Computed values

Calculations on the (001) surface of Tb4GeSi3 (space group Pmm2) with r2SCAN meta-GGA yield a surface formation energy of 1.04 J m-2.
With r2SCAN meta-GGA, we obtain for the (11-22) facet of hexagonal Pb3NiTb5 (space group P63/mcm, hexagonal) (spin polarization neglected) a surface formation energy of 1.01 J m-2.
With r2SCAN meta-GGA, we obtain for the (10-10) facet of hexagonal ZnAgZr (space group P63/mmc, hexagonal) a surface formation energy of 1.79 J m-2.
Calculations on the (20-1) facet of monoclinic Rh2Sr2Sb (space group C2/c, monoclinic) with r2SCAN+rVV10 yield a surface formation energy of 1.08 J m-2.